DFT results

| crystal | case | functional | remark | result |
|---|---|---|---|---|
| gaseous Pt(CO)2(py) | name: dicarbonyl(pyridine)platinum | r²SCAN-D4//ωB97X-D3(BJ) | not checked against measurements; an electronic state is unsure | vertical ionization energy 7.93 eV |
| bulk diffusion of Zr in fcc Cu | - | PBEsol | the same calculation in r2SCAN missed its lab check | activation energy for migration of the Zr–vacancy pair on Cu sites 0.71 eV |